Simulation summary

amorphous SiO2 with 4.1 F per nm², etch step (*O)SiF3 + HF(g) → *OH + SiF4(g) (HF breaking the last Si-O back bond; once the site has reacted with 1 HF), at the Si that starts bonded to F at 1.56, F at 1.57, F at 1.57 and O at 1.61 Å, whose 1.61 Å bond breaks, 1.45 nm² cell by transition-state theory on rev-vdW-DF2//r²SCAN+rVV10 (remark: r2SCAN+rVV10 missed its lab check on barriers; one patch of a glass that a learned potential made; one site of one small amorphous model; the surface is metastable, as it has a lower form) => log10 of the rate of crossing the barrier in s⁻¹ (from the gas at 1 Torr, per free site, 25 °C) -9.6, log10 of the rate of crossing the barrier in s⁻¹ (from the gas at 1 Torr, per free site, 250 °C) -4.5, log10 of the rate of crossing the barrier in s⁻¹ (from the gas at 1 Torr, per free site, 600 °C) -1.7, log10 of the rate constant of crossing the barrier in s⁻¹ (from the adsorbed state, 25 °C) -3.3, log10 of the rate constant of crossing the barrier in s⁻¹ (from the adsorbed state, 250 °C) 3.0